DFT results

r²SCAN-D4//PBE0-D3(BJ) run on the gas-phase reaction SeCl(OtBu) → SeCl + OtBu (remark: not checked against measurements) finished: ΔH_diss(298 K) of the bond = 223.1 kJ/mol
detailed balance with unit sticking on rev-vdW-DF2 run on SiH2I2/NbSi2(10-12) (Si-terminated) (remark: this method missed its lab check on binding energies; an adsorbate has partly split; some starts fell apart, so it may be short-lived) finished: log₁₀ of the desorption rate coefficient in s⁻¹ at 200 °C = 0.8, log₁₀ of the desorption rate coefficient in s⁻¹ at 300 °C = 3.5, log₁₀ of the desorption rate coefficient in s⁻¹ at 400 °C = 5.4
optB88-vdW//rev-vdW-DF2 run on molybdenum adatoms on the (110) face of molybdenum, surface cell area 1.12 nm² (remark: not checked against measurements) finished: mean formation energy per adsorbate under Mo-rich conditions (μ_Mo of the bulk solid) at 0.9 nm⁻² = 1.03 eV, mean formation energy per adsorbate under Mo-rich conditions (μ_Mo of the bulk solid) at 14.3 nm⁻² = -0.01 eV
r²SCAN on r²SCAN+rVV10 geometries run on hydroxylated (-111) face of monoclinic-phase HfO2 bearing 2.3 terminal and 2.3 bridging OH groups per square nanometer, O atom (in C9H17HfN2O3; bonded to O and C; one of 2 alike) of the adsorbed product of the step O-Hf(C5H5)(NMe2)2* + O3 → O-Hf(NMe2)2(C5H5O3)* (earlier: HfCp(NMe2)3 binds at O-H and loses NMe2 as HNMe2), adsorbate coverage of 0.76 per nm² (remark: the product may have lower forms) finished: net Bader charge of the oxygen atom in the ground state = -0.53 e